Calculated properties

Mn substituting for Ni at the Σ5 (210)[001] symmetric tilt grain boundary in fluorite NiSi2, solute on the Ni site 3.0 Å away from the interface plane, boundary area of 1.30 nm² per solute atom by r2SCAN meta-GGA (remark: not checked against measurements) -> segregation energy E_seg (zero: solute substituting in bulk NiSi2, negative: bound) 0.35 eV